Simulation summary

Formula	Case	Theory	Remark	Vertical photoionization energy (hole release from charge +1) [eV]
m-HfO₂	complex of N replacing O and interstitial H, at the O site with 3 Hf neighbors (average distance 2.08 Å), spin moment 1 μB in the +1 charge state and 0 μB in the 0 charge state	HSE06 hybrid DFT	one charge is never the lowest (negative U); the host also self-traps holes; such energies were too low in their lab check	2.55